Calculated properties

r2SCAN-D4/SMD//B3LYP-D4 with no outer waters gives the aqueous conversion of [Zn(CH2N5)(OH)(H2O)2] (distorted tetrahedral, singlet, ligand bound by 1 ring N) to [Zn(CH3N5)(OH)2(H2O)] (tetrahedral, singlet, ligand bound by 1 ring N, protonated at ring N) (balanced by liquid water; ligand, in any protonation state: 5-aminotetrazolate) (remark: not checked against measurements) a standard Gibbs energy change at 25 °C of 7.1 kJ/mol.
PBEsol + dilute-defect thermodynamics predicts that interstitial Al in Ru2Al3 (I4/mmm) (remark: not checked against measurements; a host atom left its site as it relaxed) has an effective energy of formation of the defect at low temperature, stoichiometric crystal of 5.22 eV.